Relaxed structures from a DFT study of interstitial Si in Zn4SeS3 (P-43m)

They can include metastable forms and reference structures, such as a clean host or a free molecule. Learned potentials proposed many of the starting structures, and made any amorphous part.

A periodic cell (18 S, 6 Se, 1 Si and 24 Zn atoms, charge +1, atomic moments summing to 0.6 μB), relaxed in HSE06:
49
Lattice="-5.4591 -5.4591 5.4591 -5.4591 5.4591 5.4591 -5.4591 0 -10.9182" pbc="T T T"
Zn -6.996 1.264 -6.837
S -8.213 -2.917 -5.556
S -8.188 2.817 -5.573
Se -10.885 -0.088 -5.415
Se -5.495 -0.045 -5.443
Zn -6.589 -1.845 -4.321
Zn -9.766 1.716 -4.299
Zn -9.536 -4.184 -4.077
Zn -12.327 -1.493 -4.041
Zn -4.099 1.278 -3.953
S -7.974 0.987 -2.941
S -11.02 -2.939 -2.738
Si -8.217 -0.997 -2.714
S -2.733 -0.054 -2.661
S -11.006 2.799 -2.713
Zn -12.305 1.281 -1.514
Zn -4.046 -1.481 -1.406
Zn -9.521 4.052 -1.393
Zn -6.61 1.716 -1.152
Zn -9.812 -1.832 -1.121
Se -5.491 -0.083 -0.035
Se -10.893 -0.021 -0.023
S -8.179 -2.918 0.093
S -8.207 2.781 0.088
Zn -6.861 -1.484 1.408
Zn -12.31 -1.407 1.387
Zn -1.48 -1.396 1.374
Zn -9.395 1.263 1.398
Zn -4.1 1.347 1.378
Zn -6.853 4.062 1.479
S -5.469 -2.791 2.731
S -10.801 -2.636 2.725
S -13.647 -0.06 2.726
S -2.822 -0.071 2.711
S -5.462 2.676 2.724
S -8.086 -0.056 2.756
S -10.819 2.53 2.756
Zn -4.071 -1.484 4.049
Zn -6.863 -4.09 4.076
Zn -9.424 -1.373 4.101
Zn -12.306 1.274 4.083
Zn -6.809 1.356 4.091
S -8.19 2.671 5.449
Se -5.484 5.388 5.432
S -8.189 -2.787 5.472
Se -10.902 -0.068 5.494
Zn -9.531 1.381 6.837
S -8.193 -0.045 8.101
Zn -9.542 -1.374 9.418

A periodic cell (18 S, 6 Se, 1 Si and 24 Zn atoms, charge -1, atomic moments summing to 0.5 μB), relaxed in HSE06 with forces of up to 0.11 eV/Å left:
49
Lattice="-5.4591 -5.4591 5.4591 -5.4591 5.4591 5.4591 -5.4591 0 -10.9182" pbc="T T T"
S -8.191 -0.206 -8.14
Zn -9.519 -1.533 -6.804
Zn -6.972 1.117 -6.607
Se -10.843 0.032 -5.478
S -8.17 -2.782 -5.394
Se -5.381 -0.128 -5.334
S -8.233 2.625 -5.289
Zn -9.543 -4.225 -4.094
Zn -12.244 4.048 -4.088
Zn -6.892 -1.452 -3.963
Zn -9.517 1.341 -3.886
S -12.691 -2.608 -2.824
S -2.663 -0.053 -2.781
S -5.438 -2.733 -2.672
S -10.887 2.752 -2.689
S -8.124 -0.007 -2.609
Si -10.629 -3.013 -2.453
Zn -14.743 -1.477 -1.497
Zn -6.855 -4.073 -1.378
Zn -4.02 -1.367 -1.416
Zn -6.747 1.401 -1.37
Zn -12.314 1.457 -1.402
Zn -9.447 4.057 -1.397
Zn -9.505 -1.381 -1.261
Se -10.943 0.063 0.04
Se -5.3 0.068 0.038
S -8.118 2.722 -0.003
S -8.067 -2.707 0.082
Zn -9.426 -4.066 1.382
Zn -12.297 -1.447 1.375
Zn -6.778 -1.287 1.386
Zn -9.521 1.469 1.384
Zn -3.751 1.472 1.434
Zn -6.754 4.035 1.371
S -10.892 -2.767 2.645
S -5.501 -2.681 2.725
S -13.555 -0.067 2.745
S -8.145 0.092 2.677
S -5.335 2.717 2.665
Zn -9.567 -1.33 3.856
Zn -6.811 -4.107 4.005
Zn -6.752 1.449 4.003
S -8.25 -2.682 5.146
Se -5.403 5.345 5.327
Se -10.854 0.006 5.426
S -8.118 2.758 5.387
Zn -7.23 -1.02 6.476
Zn -9.589 1.593 6.761
S -8.307 0.29 8.127

A periodic cell (18 S, 6 Se, 1 Si and 24 Zn atoms, charge +4), relaxed in DD-RSH-CAM:
49
Lattice="-5.4591 -5.4591 5.4591 -5.4591 5.4591 5.4591 -5.4591 0 -10.9182" pbc="T T T"
Se -5.509 0.067 -10.819
Zn -7.051 1.292 -6.769
S -8.289 2.752 -5.523
Se -5.527 0.021 -5.435
Se -10.965 0.087 -5.401
S -8.393 -2.853 -5.293
Si -9.692 -4.07 -4.055
Zn -9.466 1.419 -4.058
Zn -6.842 -1.263 -3.916
Zn -4.099 1.321 -3.947
S -10.968 -2.859 -2.831
S -10.978 2.743 -2.795
S -5.485 -2.758 -2.697
S -8.271 0.012 -2.676
S -2.682 -0.039 -2.738
S -5.535 2.706 -2.726
Zn -12.35 1.297 -1.692
Zn -9.516 -1.547 -1.516
Zn -6.92 1.421 -1.379
Zn -3.988 -1.283 -1.323
Zn -9.775 3.91 -1.267
Zn -6.948 -3.897 -1.09
Se -10.945 -0.011 -0.102
Se -5.491 0.036 0.003
S -8.191 2.814 -0.028
S -8.344 -2.633 0.134
Zn -12.253 -1.658 1.218
Zn -9.305 1.319 1.291
Zn -12.185 1.396 1.39
Zn -4.011 1.425 1.385
Zn -6.737 4.047 1.395
Zn -1.578 -1.414 1.463
Zn -6.845 -1.315 1.482
S -13.844 0.183 2.623
S -5.502 -2.796 2.696
S -5.477 2.686 2.736
S -8.236 -0.011 2.781
S -2.843 -0.045 2.783
Zn -6.942 -4.015 4.045
Zn -4.409 -1.295 3.972
Zn -4.202 4.046 4.05
Zn -9.646 -1.414 4.054
Zn -6.927 1.425 4.054
S -8.235 -2.694 5.428
Se -10.943 0.046 5.437
S -8.201 2.759 5.441
Zn -6.947 -1.32 6.764
Zn -9.476 1.427 6.824
S -8.306 -0.072 8.164

A periodic cell (18 S, 6 Se, 1 Si and 24 Zn atoms, charge +3, atomic moments summing to 0.6 μB), relaxed in DD-RSH-CAM with forces of up to 0.16 eV/Å left:
49
Lattice="-5.4591 -5.4591 5.4591 -5.4591 5.4591 5.4591 -5.4591 0 -10.9182" pbc="T T T"
Zn -6.87 -1.319 -9.438
Zn -7.065 1.295 -6.755
S -8.304 2.743 -5.483
S -8.315 -2.797 -5.369
Se -5.51 0.03 -5.428
Se -10.9 -5.318 -5.342
Zn -9.482 1.408 -4.051
Si -9.678 -3.969 -3.902
Zn -6.848 -1.275 -3.938
S -2.701 -0.04 -2.756
S -10.985 2.698 -2.762
S -5.509 2.675 -2.772
S -11.173 -2.756 -2.745
S -8.277 -0.01 -2.686
Zn -12.481 1.405 -1.585
Zn -9.548 -1.553 -1.536
Zn -6.921 1.418 -1.399
Zn -3.986 -1.293 -1.315
Zn -9.776 3.907 -1.269
Zn -6.848 -4.03 -1.206
Se -10.967 -0.028 -0.101
S -8.268 -2.697 -0.019
Se -5.493 0.039 -0.015
S -8.189 2.789 -0.027
Zn -12.376 -1.558 1.346
Zn -6.922 -1.322 1.346
Zn -9.313 1.306 1.285
Zn -9.463 -4.053 1.418
Zn -12.209 1.381 1.384
Zn -4.019 1.415 1.396
Zn -6.748 4.036 1.401
S -5.566 -2.772 2.655
S -13.669 -0.026 2.698
S -10.909 2.689 2.73
S -2.845 -0.062 2.781
S -8.236 -0.038 2.76
S -5.489 2.676 2.751
Zn -6.948 -4.026 4.043
Zn -9.652 -1.428 4.038
Zn -4.427 -1.307 3.96
Zn -6.942 1.42 4.063
Zn -4.191 4.042 4.06
S -8.258 -2.714 5.425
Se -10.894 0.01 5.478
Se -5.529 0.067 5.516
S -8.161 2.797 5.485
Zn -6.983 -1.316 6.774
Zn -9.475 1.446 6.841
S -8.326 -0.042 8.183

A periodic cell (18 S, 6 Se, 1 Si and 24 Zn atoms, charge +2), relaxed in DD-RSH-CAM with forces of up to 0.12 eV/Å left:
49
Lattice="-5.4591 -5.4591 5.4591 -5.4591 5.4591 5.4591 -5.4591 0 -10.9182" pbc="T T T"
Se -5.541 -0.006 -10.813
S -8.215 -0.068 -8.143
Zn -6.942 1.404 -6.856
Se -5.471 0.068 -5.462
S -8.178 2.793 -5.455
S -8.138 -2.8 -5.41
Se -10.956 0.047 -5.385
Si -10.955 -2.949 -5.029
Zn -6.725 -1.428 -4.051
Zn -9.443 1.421 -4.054
Zn -12.311 3.918 -3.919
Zn -12.441 -1.15 -3.83
S -10.947 -2.757 -2.79
S -2.76 -0.12 -2.78
S -8.134 -0.027 -2.773
S -10.848 2.675 -2.661
S -5.381 2.654 -2.685
S -13.759 0.092 -2.547
Zn -4.181 -1.434 -1.391
Zn -9.42 -1.327 -1.371
Zn -6.916 1.414 -1.397
Zn -6.82 -4.054 -1.254
Zn -12.185 1.326 -1.342
Zn -9.566 4.028 -1.242
S -8.16 -2.71 0.012
Se -10.84 -0.046 0.043
Se -5.431 0.054 -0.003
S -8.148 2.731 0.045
Zn -14.407 0.805 1.211
Zn -9.45 -4.048 1.394
Zn -12.17 -1.467 1.427
Zn -6.737 -1.411 1.375
Zn -9.438 1.409 1.413
Zn -3.983 1.404 1.405
Zn -6.731 4.027 1.396
S -5.467 -2.8 2.703
S -8.108 -0.026 2.697
S -10.913 2.633 2.742
S -5.434 2.662 2.749
S -13.469 -0.202 2.922
Zn -7.043 -4.053 3.853
Zn -9.518 -1.319 3.955
Zn -4.181 -1.421 4.064
Zn -6.926 1.422 4.068
Zn -4.177 4.021 4.074
S -8.076 -2.698 5.523
Se -10.815 -0.023 5.496
S -8.181 2.77 5.469
Zn -9.448 1.424 6.848

A periodic cell (18 S, 6 Se, 1 Si and 24 Zn atoms, charge +1, atomic moments summing to 0.6 μB), relaxed in DD-RSH-CAM:
49
Lattice="-5.4591 -5.4591 5.4591 -5.4591 5.4591 5.4591 -5.4591 0 -10.9182" pbc="T T T"
Zn -7.065 1.27 -6.761
S -8.176 2.875 -5.56
S -8.211 -2.915 -5.546
Se -5.524 -0.055 -5.403
Se -10.898 -0.004 -5.447
Zn -6.474 -1.95 -4.311
Zn -9.755 1.779 -4.315
Zn -9.452 -4.278 -4.076
Zn -12.188 -1.455 -4.046
Zn -4.099 1.284 -3.946
S -8.059 0.898 -2.863
S -11.048 -3.061 -2.77
S -11.067 2.803 -2.757
Si -8.204 -1.107 -2.72
S -2.781 -0.066 -2.632
Zn -12.288 1.28 -1.521
Zn -4.187 -1.454 -1.408
Zn -9.647 4.022 -1.395
Zn -9.9 -1.952 -1.143
Zn -6.625 1.787 -1.146
Se -10.847 -0.047 -0.068
Se -5.479 0.005 -0.02
S -8.164 -2.914 0.089
S -8.21 2.856 0.088
Zn -1.49 -1.313 1.336
Zn -9.316 1.268 1.31
Zn -6.745 -1.457 1.395
Zn -12.193 -1.426 1.395
Zn -4 1.411 1.397
Zn -6.837 4.126 1.521
S -5.465 -2.839 2.73
S -13.65 -0.185 2.732
S -8.079 -0.086 2.716
S -2.844 -0.08 2.745
S -5.461 2.671 2.728
S -10.764 -2.643 2.752
S -10.787 2.404 2.774
Zn -6.931 -4.054 4.071
Zn -4.168 -1.465 4.059
Zn -9.434 -1.317 4.128
Zn -12.383 1.186 4.075
Zn -6.919 1.405 4.06
S -8.222 2.734 5.433
Se -5.488 5.422 5.395
S -8.153 -2.722 5.487
Se -10.893 -0.036 5.524
Zn -9.453 1.409 6.85
S -8.146 -0.066 8.082
Zn -9.546 -1.326 9.391

A periodic cell (18 S, 6 Se, 1 Si and 24 Zn atoms), relaxed in DD-RSH-CAM:
49
Lattice="-5.4591 -5.4591 5.4591 -5.4591 5.4591 5.4591 -5.4591 0 -10.9182" pbc="T T T"
Zn -7.036 1.266 -6.756
S -8.188 2.889 -5.616
S -8.231 -2.924 -5.548
Se -5.489 -0.078 -5.425
Se -10.922 -0.049 -5.376
Zn -9.758 1.792 -4.3
Zn -6.584 -1.839 -4.197
Zn -9.452 -4.273 -4.071
Zn -12.27 -1.567 -3.96
Zn -4.103 1.282 -3.957
S -7.847 1.18 -3.074
Si -8.097 -0.826 -2.778
S -11 -3.059 -2.724
S -11.107 2.744 -2.715
S -2.773 -0.068 -2.63
Zn -9.681 -1.704 -1.368
Zn -4.189 -1.459 -1.412
Zn -12.379 1.196 -1.42
Zn -9.635 3.997 -1.401
Zn -6.629 1.788 -1.142
S -8.217 -2.96 0.03
Se -10.868 -0.091 -0.047
Se -5.524 -0.043 -0.005
S -8.231 2.792 0.139
Zn -6.914 -1.561 1.333
Zn -12.187 -1.456 1.395
Zn -1.476 -1.331 1.357
Zn -9.413 1.178 1.392
Zn -4.017 1.384 1.399
Zn -6.846 4.114 1.513
S -5.481 -2.821 2.705
S -13.637 -0.209 2.721
S -8.045 -0.105 2.741
S -5.457 2.665 2.724
S -10.705 -2.627 2.78
S -2.839 -0.087 2.751
S -10.787 2.391 2.785
Zn -6.917 -4.059 4.065
Zn -4.179 -1.461 4.074
Zn -9.42 -1.31 4.139
Zn -12.376 1.177 4.066
Zn -6.887 1.397 4.077
S -8.206 2.734 5.428
Se -5.489 5.411 5.401
S -8.171 -2.761 5.485
Se -10.888 -0.044 5.534
Zn -9.452 1.421 6.845
S -8.17 -0.073 8.066
Zn -9.548 -1.327 9.384

A periodic cell (18 S, 6 Se, 1 Si and 24 Zn atoms, charge -1, atomic moments summing to 0.5 μB), relaxed in DD-RSH-CAM with forces of up to 0.11 eV/Å left:
49
Lattice="-5.4591 -5.4591 5.4591 -5.4591 5.4591 5.4591 -5.4591 0 -10.9182" pbc="T T T"
S -8.205 -0.248 -8.142
Zn -9.575 -1.468 -6.719
Zn -6.993 1.048 -6.579
Se -10.853 0.141 -5.47
S -8.198 -2.79 -5.391
Se -5.401 -0.147 -5.272
S -8.189 2.65 -5.298
Zn -9.469 -4.279 -4.075
Zn -12.184 4.026 -4.066
Zn -6.852 -1.556 -3.939
Zn -9.416 1.387 -3.854
S -12.67 -2.633 -2.847
S -2.672 -0.071 -2.837
S -5.443 2.666 -2.75
S -8.156 -0.1 -2.62
S -10.875 2.726 -2.645
Si -10.64 -3.1 -2.446
Zn -14.756 -1.437 -1.483
Zn -4.076 -1.311 -1.491
Zn -6.929 -4.046 -1.379
Zn -12.397 1.427 -1.421
Zn -6.901 1.405 -1.389
Zn -9.46 4.127 -1.36
Zn -9.57 -1.436 -1.223
Se -10.952 0.083 0.021
Se -5.323 0.126 -0.004
S -8.149 2.745 0.016
S -8.068 -2.681 0.118
Zn -9.444 -4.031 1.401
Zn -12.189 -1.45 1.383
Zn -6.722 -1.217 1.392
Zn -9.467 1.421 1.386
Zn -3.725 1.515 1.449
Zn -6.717 4.03 1.372
S -5.485 -2.672 2.725
S -13.519 -0.114 2.743
S -8.138 0.073 2.699
S -5.319 2.723 2.659
S -10.878 2.649 2.801
Zn -6.809 -4.152 3.939
Zn -9.563 -1.316 3.911
Zn -6.802 1.53 3.96
S -8.224 -2.713 5.11
S -8.131 2.836 5.344
Se -5.398 5.349 5.329
Se -10.883 0.037 5.415
Zn -7.159 -1.056 6.416
Zn -9.563 1.66 6.695
S -8.32 0.269 8.049

A periodic cell (18 S, 6 Se, 1 Si and 24 Zn atoms, charge -2), relaxed in DD-RSH-CAM:
49
Lattice="-5.4591 -5.4591 5.4591 -5.4591 5.4591 5.4591 -5.4591 0 -10.9182" pbc="T T T"
Zn -6.718 -1.185 -9.507
Zn -9.557 -1.441 -6.705
Zn -7.059 1.295 -6.732
Se -5.101 0.219 -5.712
S -7.998 -2.672 -5.56
Se -10.788 -5.256 -5.418
S -8.132 2.886 -5.421
Zn -6.443 -1.19 -4.335
Zn -9.45 1.422 -4.068
Zn -9.356 -3.756 -3.893
Zn -4.029 1.305 -3.762
Si -7.825 0.148 -3.063
S -11.336 -2.869 -2.771
S -10.83 2.847 -2.799
S -13.625 0.063 -2.745
S -2.682 -0.095 -2.554
S -8.442 -1.841 -2.531
Zn -7.026 -3.533 -1.561
Zn -12.263 1.532 -1.543
Zn -9.316 4.043 -1.489
Zn -6.904 1.414 -1.385
Zn -14.917 -1.3 -1.345
Zn -4.094 -1.434 -1.229
Zn -10.043 -1.84 -1.007
Se -10.821 0.179 -0.079
S -7.998 2.895 0.031
Se -5.445 0.039 0.094
S -8.203 -2.778 0.406
Zn -9.315 1.527 1.299
Zn -12.177 -1.196 1.39
Zn -3.985 1.433 1.421
Zn -6.7 4.269 1.416
Zn -6.831 -1.329 1.528
S -10.686 2.803 2.624
S -13.514 0.112 2.712
S -8.19 0.087 2.747
S -5.432 -2.73 2.794
S -10.908 -2.624 2.76
S -2.813 -0.066 2.774
S -5.399 2.806 2.759
Zn -6.904 -4.019 4.09
Zn -9.652 -1.195 4.063
Zn -6.905 1.454 4.058
S -8.279 -2.636 5.392
Se -5.498 0.063 5.445
Se -10.975 0.286 5.393
S -8.078 2.807 5.558
Zn -6.93 -1.322 6.799
Zn -9.456 1.445 6.863

A periodic cell (18 S, 6 Se and 24 Zn atoms), relaxed in DD-RSH-CAM with forces of up to 0.13 eV/Å left:
48
Lattice="-5.4591 -5.4591 5.4591 -5.4591 5.4591 5.4591 -5.4591 0 -10.9182" pbc="T T T"
Zn -6.925 1.404 -6.878
Se -10.909 -5.424 -5.464
S -8.193 -2.698 -5.465
Se -5.467 0.012 -5.48
S -8.153 2.742 -5.438
Zn -9.457 -4.047 -4.061
Zn -6.745 -1.435 -4.056
Zn -4.083 1.296 -3.967
Zn -9.452 1.401 -4.049
Zn -12.187 4.033 -4.043
S -10.978 -2.757 -2.783
S -8.185 -0.08 -2.73
S -2.734 -0.11 -2.685
S -13.645 0.002 -2.726
S -10.849 2.701 -2.681
S -5.482 2.654 -2.711
Zn -6.928 -4.04 -1.389
Zn -9.642 -1.429 -1.41
Zn -12.37 1.423 -1.396
Zn -6.935 1.393 -1.399
Zn -9.456 4.122 -1.355
Zn -4.108 -1.438 -1.26
Zn -14.924 -1.342 -1.343
S -8.28 -2.759 0.021
Se -10.912 0.048 0.002
Se -5.483 0.037 0.026
S -8.151 2.75 0.031
Zn -6.927 -1.351 1.346
Zn -12.197 -1.424 1.392
Zn -9.453 1.414 1.408
Zn -3.996 1.401 1.417
Zn -6.732 4.028 1.42
S -5.524 -2.762 2.681
S -2.731 -0.078 2.727
S -13.603 -0.031 2.703
S -8.23 -0.041 2.76
S -10.891 2.685 2.773
S -5.398 2.702 2.784
Zn -6.928 -4.058 4.048
Zn -4.186 -1.433 4.05
Zn -6.914 1.406 4.05
Zn -9.644 -1.426 4.065
S -8.227 -2.718 5.435
Se -10.926 0.036 5.468
Se -5.467 0.034 5.46
S -8.143 2.728 5.505
Zn -6.913 -1.341 6.8
Zn -9.467 1.414 6.863

A periodic cell (18 S, 6 Se, 1 Si and 24 Zn atoms, charge -2), relaxed in HSE06:
49
Lattice="-5.4591 -5.4591 5.4591 -5.4591 5.4591 5.4591 -5.4591 0 -10.9182" pbc="T T T"
Zn -6.792 -1.243 -9.483
Zn -9.482 -1.407 -6.802
Zn -7.047 1.341 -6.72
Se -5.132 0.206 -5.711
S -7.998 -2.686 -5.611
Se -10.824 -5.268 -5.354
S -8.215 2.87 -5.431
Zn -6.49 -1.242 -4.372
Zn -9.5 1.375 -4.03
Zn -9.393 -3.675 -3.931
Zn -4.103 1.351 -3.8
Si -7.796 0.159 -3.066
S -10.851 2.854 -2.777
S -11.305 -2.812 -2.717
S -2.671 0.004 -2.585
S -8.378 -1.853 -2.523
Zn -12.238 1.447 -1.552
Zn -6.967 -3.615 -1.519
Zn -9.294 4.103 -1.535
Zn -6.83 1.367 -1.367
Zn -4.015 -1.398 -1.332
Zn -14.962 -1.239 -1.34
Zn -9.921 -1.855 -0.966
Se -10.84 0.117 -0.053
S -8.058 2.843 0.006
Se -5.398 0.015 0.094
S -8.168 -2.796 0.417
Zn -9.347 1.453 1.349
Zn -12.261 -1.271 1.368
Zn -6.803 4.227 1.391
Zn -6.824 -1.327 1.52
Zn -4.048 1.478 1.452
S -10.683 2.806 2.62
S -13.532 0.149 2.661
S -5.434 -2.693 2.797
S -10.913 -2.592 2.78
S -2.799 0.009 2.762
S -8.128 0.109 2.785
S -5.424 2.87 2.755
Zn -6.842 -3.991 4.14
Zn -9.563 -1.231 4.072
Zn -6.805 1.505 4.092
S -8.271 -2.651 5.424
Se -5.482 0.012 5.443
Se -10.966 0.22 5.403
S -8.109 2.807 5.536
Zn -6.938 -1.351 6.834
Zn -9.526 1.485 6.853
S -8.203 0.079 8.147

A periodic cell (18 S, 6 Se, 1 Si and 24 Zn atoms), relaxed in HSE06 with forces of up to 0.16 eV/Å left:
49
Lattice="-5.4591 -5.4591 5.4591 -5.4591 5.4591 5.4591 -5.4591 0 -10.9182" pbc="T T T"
Zn -9.512 -1.507 -6.852
Zn -6.966 1.255 -6.813
S -8.217 -2.955 -5.572
S -8.213 2.834 -5.63
Se -10.861 -0.087 -5.392
Se -5.502 -0.103 -5.424
Zn -9.746 1.728 -4.259
Zn -6.704 -1.813 -4.189
Zn -9.526 -4.181 -4.062
Zn -12.297 -1.529 -4.026
Zn -4.119 1.284 -3.986
S -7.842 1.173 -3.076
S -11.005 -2.948 -2.713
Si -8.181 -0.833 -2.729
S -2.759 -0.053 -2.663
S -11.056 2.788 -2.71
Zn -12.313 1.248 -1.487
Zn -4.064 -1.509 -1.425
Zn -9.542 4.025 -1.386
Zn -9.712 -1.656 -1.236
Zn -6.639 1.727 -1.179
Se -5.515 -0.091 -0.062
Se -10.936 -0.053 0.028
S -8.205 -2.917 0.071
S -8.216 2.77 0.112
Zn -12.325 -1.458 1.401
Zn -6.875 -1.528 1.382
Zn -1.5 -1.386 1.383
Zn -9.403 1.228 1.401
Zn -4.116 1.323 1.372
Zn -6.874 4.062 1.49
S -5.466 -2.811 2.733
S -13.656 -0.092 2.739
S -8.058 -0.073 2.748
S -2.831 -0.062 2.727
S -5.469 2.669 2.725
S -10.74 -2.605 2.755
S -10.787 2.482 2.756
Zn -6.875 -4.109 4.075
Zn -9.386 -1.357 4.124
Zn -12.321 1.285 4.072
Zn -6.802 1.337 4.105
Se -5.491 5.385 5.438
S -8.187 -2.808 5.485
Se -10.917 -0.081 5.492
S -8.185 2.665 5.451
Zn -9.532 1.365 6.831
S -8.18 -0.055 8.075
Zn -9.551 -1.35 9.39

A periodic cell (18 S, 6 Se, 1 Si and 24 Zn atoms, charge +1, atomic moments summing to 0.6 μB), relaxed in HSE06 with forces of up to 0.15 eV/Å left:
49
Lattice="-5.4591 -5.4591 5.4591 -5.4591 5.4591 5.4591 -5.4591 0 -10.9182" pbc="T T T"
Zn -6.993 1.257 -6.841
S -8.21 -2.922 -5.555
S -8.182 2.813 -5.578
Se -10.886 -0.084 -5.418
Se -5.491 -0.046 -5.436
Zn -6.586 -1.849 -4.323
Zn -9.775 1.73 -4.312
Zn -9.535 -4.19 -4.08
Zn -4.092 1.276 -3.946
S -8.055 1.004 -2.864
S -11.021 -2.937 -2.746
Si -8.2 -1.001 -2.718
S -2.735 -0.053 -2.653
S -11.022 2.806 -2.721
Zn -12.302 1.275 -1.517
Zn -4.044 -1.485 -1.406
Zn -9.526 4.054 -1.396
Zn -9.804 -1.84 -1.129
Zn -6.602 1.73 -1.148
Se -5.495 -0.085 -0.041
Se -10.887 -0.033 -0.028
S -8.177 -2.921 0.093
S -8.205 2.795 0.094
Zn -6.857 -1.487 1.409
Zn -12.309 -1.407 1.386
Zn -1.49 -1.383 1.372
Zn -9.39 1.26 1.387
Zn -4.104 1.346 1.372
Zn -6.854 4.069 1.488
S -5.461 -2.794 2.731
S -10.796 -2.631 2.727
S -13.644 -0.059 2.728
S -8.087 -0.057 2.745
S -2.829 -0.063 2.714
S -5.459 2.678 2.727
S -10.814 2.527 2.751
Zn -6.863 -4.088 4.076
Zn -4.065 -1.483 4.052
Zn -9.415 -1.373 4.099
Zn -12.301 1.272 4.084
Zn -6.814 1.351 4.087
Se -5.487 5.385 5.422
S -8.191 -2.79 5.472
Se -10.897 -0.08 5.496
S -8.182 2.671 5.45
Zn -9.527 1.377 6.834
Zn -6.87 -1.49 6.871
S -8.19 -0.047 8.098
Zn -9.534 -1.373 9.419

A periodic cell (18 S, 6 Se, 1 Si and 24 Zn atoms, charge +2), relaxed in HSE06 with forces of up to 0.13 eV/Å left:
49
Lattice="-5.4591 -5.4591 5.4591 -5.4591 5.4591 5.4591 -5.4591 0 -10.9182" pbc="T T T"
Se -5.486 -0.015 -10.818
S -8.207 -0.041 -8.144
Zn -6.913 1.337 -6.821
Zn -9.512 4.001 -6.825
Se -5.434 -0.012 -5.482
S -8.118 -2.722 -5.4
Se -10.933 0.05 -5.394
S -8.163 2.725 -5.43
Si -11.015 -2.879 -5.013
Zn -8.97 -4.5 -4.221
Zn -6.764 -1.378 -3.991
Zn -9.461 1.412 -4.006
Zn -12.354 3.992 -3.961
S -11.034 -2.691 -2.77
S -2.744 -0.093 -2.776
S -8.139 -0.002 -2.727
S -5.341 2.644 -2.678
S -10.877 2.726 -2.696
S -13.788 0.168 -2.551
Zn -9.429 -1.379 -1.4
Zn -4.045 -1.436 -1.374
Zn -6.818 1.377 -1.37
Zn -12.214 1.422 -1.341
Zn -9.49 3.99 -1.326
S -8.163 -2.765 -0.038
Se -10.884 -0.068 0.005
Se -5.418 -0.017 0.013
S -8.149 2.67 0.032
Zn -9.477 -4.1 1.357
Zn -12.159 -1.539 1.43
Zn -6.884 -1.384 1.359
Zn -9.494 1.349 1.406
Zn -4.059 1.359 1.449
Zn -6.817 4 1.388
S -5.504 -2.718 2.713
S -8.159 -0.017 2.737
S -10.869 2.696 2.739
S -5.43 2.712 2.766
S -13.46 -0.181 2.851
Zn -6.925 -4.14 3.876
Zn -9.459 -1.403 4.061
Zn -4.1 -1.405 4.067
Zn -12.217 1.389 4.099
Zn -6.878 1.406 4.05
Se -10.855 -0.054 5.491
S -8.167 2.723 5.483
S -8.081 -2.756 5.56
Zn -9.563 1.456 6.837
Zn -7.061 -1.051 7.023

A periodic cell (18 S, 6 Se, 1 Si and 24 Zn atoms, charge +4), relaxed in HSE06 with forces of up to 0.16 eV/Å left:
49
Lattice="-5.4591 -5.4591 5.4591 -5.4591 5.4591 5.4591 -5.4591 0 -10.9182" pbc="T T T"
Zn -6.998 1.3 -6.852
Se -5.53 0.023 -5.453
S -8.268 2.702 -5.507
Se -10.96 -5.397 -5.413
S -8.392 -2.862 -5.262
Zn -9.586 1.411 -4.081
Si -9.706 -4.085 -4.046
Zn -4.126 1.377 -3.986
Zn -6.882 -1.184 -3.914
S -10.948 -2.82 -2.819
S -5.502 -2.717 -2.729
S -2.756 0.009 -2.714
S -8.289 0.08 -2.678
S -10.984 2.745 -2.745
S -5.525 2.735 -2.703
Zn -12.278 1.221 -1.65
Zn -9.42 -1.518 -1.517
Zn -6.881 1.415 -1.355
Zn -3.971 -1.275 -1.263
Zn -9.708 3.921 -1.25
Zn -6.827 -3.889 -1.134
Se -10.895 -0.035 -0.049
Se -5.531 -0.015 0.013
S -8.189 2.784 -0.004
S -8.31 -2.695 0.082
Zn -12.266 -1.635 1.248
Zn -6.899 -1.385 1.435
Zn -1.515 -1.41 1.442
Zn -12.224 1.344 1.397
Zn -9.323 1.383 1.397
Zn -4.173 1.429 1.396
Zn -6.88 4.09 1.444
S -13.854 0.165 2.639
S -5.509 -2.769 2.707
S -2.823 -0.005 2.705
S -8.196 -0.009 2.777
S -5.512 2.76 2.763
Zn -4.29 -1.276 3.906
Zn -6.959 -3.981 4.03
Zn -9.565 -1.38 4.044
Zn -4.089 4.053 4.036
Zn -6.879 1.417 4.073
S -8.296 -2.75 5.439
Se -10.973 -0.027 5.444
Se -5.513 -0.005 5.489
S -8.202 2.727 5.468
Zn -7.009 -1.388 6.729
Zn -9.58 1.406 6.802
S -8.281 -0.045 8.135

A periodic cell (18 S, 6 Se, 1 Si and 24 Zn atoms, charge -2), relaxed in DD-RSH-CAM:
49
Lattice="-5.4591 -5.4591 5.4591 -5.4591 5.4591 5.4591 -5.4591 0 -10.9182" pbc="T T T"
Zn -6.717 -1.185 -9.506
Zn -7.063 1.295 -6.717
Se -5.088 0.226 -5.712
S -8.043 -2.648 -5.6
Se -10.788 -5.251 -5.405
S -8.129 2.894 -5.407
Zn -6.375 -1.285 -4.401
Zn -9.441 1.417 -4.053
Zn -9.349 -3.749 -3.888
Zn -4.029 1.31 -3.752
Si -7.757 0.123 -3.123
S -11.335 -2.865 -2.755
S -10.825 2.849 -2.79
S -13.626 0.064 -2.736
S -8.427 -1.834 -2.531
S -2.687 -0.093 -2.543
Zn -7.029 -3.534 -1.552
Zn -12.265 1.538 -1.536
Zn -9.308 4.048 -1.485
Zn -6.915 1.407 -1.397
Zn -14.913 -1.299 -1.333
Zn -4.098 -1.43 -1.223
Zn -10.037 -1.838 -1.008
Se -10.822 0.185 -0.076
S -7.996 2.89 0.036
Se -5.449 0.047 0.099
S -8.215 -2.767 0.412
Zn -9.315 1.522 1.303
Zn -12.173 -1.188 1.396
Zn -3.994 1.441 1.426
Zn -6.703 4.271 1.423
Zn -6.835 -1.317 1.526
S -10.679 2.784 2.641
S -13.509 0.117 2.717
S -5.471 -2.759 2.766
S -10.909 -2.617 2.771
S -2.808 -0.049 2.765
S -8.189 0.091 2.759
S -5.404 2.815 2.775
Zn -6.909 -4.025 4.109
Zn -4.163 -1.43 4.097
Zn -9.654 -1.191 4.067
Zn -6.903 1.453 4.072
S -8.285 -2.633 5.402
Se -5.493 0.056 5.447
Se -10.977 0.285 5.404
S -8.083 2.811 5.567
Zn -6.932 -1.322 6.805
Zn -9.453 1.442 6.865
